Calculated properties

Mg12TeS11 (Pmmm, no. 47) by DFT (r2SCAN) => modulus of rigidity (G) 53 GPa, Young's modulus (Y) 130 GPa
Pt3Ga2Si4 (P4/mbm, no. 127) by DFT (r2SCAN) => modulus of rigidity (G) 49 GPa, Young's modulus (Y) 134 GPa